First-principles data

| compound | system | functional | remark | onset of the O K-edge absorption (where the cross-section reaches 0.25 Mb) [eV] | centroid of the O K-edge absorption (over 528 to 548 eV) [eV] | peak energy of the O K-edge absorption (1st of 3 peaks) [eV] | peak energy of the O K-edge absorption (2nd of 3 peaks) [eV] | peak energy of the O K-edge absorption (3rd of 3 peaks) [eV] |
|---|---|---|---|---|---|---|---|---|
| amorphous InGaZnO4 of low density (5.53 g/cm³) | O atom (neighbours Ga at 1.88 Å (which has 4 O), In at 2.04 Å (4 O), In at 2.07 Å (5 O); 2.35 Å from the defect) at an O vacancy (charge +2; the missing O was bonded to 2 In and 1 Ga; nearest metals In at 2.1 Å, In at 2.5 Å, Ga at 2.6 Å, Ga at 3.2 Å and Zn at 3.6 Å), 1 eV broadening, energy scale calibrated to ZnO's measured peak | r2SCAN with half a core hole | such values missed their lab check; a learned potential made the glass; includes a lasting rearrangement of the glass | 531.78 | 538.80 | 535.3 | 537.4 | 542.1 |